[DFT (r2SCAN)] Bi2BrI5 (P1) (remark: doubtful: it includes the strain energy of another functional's geometry): formation energy referenced to the R-3 phases of BiBr3 and BiI3 = 2.490 meV per atom